Simulation summary

PBE0 predicts that Al4 As6 Bi1 Ga4 Sb1 (space group Pm) (remark: doubtful: it includes the strain energy of another functional's geometry) has a mixing energy relative to Ga2Al2As3Sb and Ga2Al2As3Bi in the R3m structure of 10.47 meV atom⁻¹.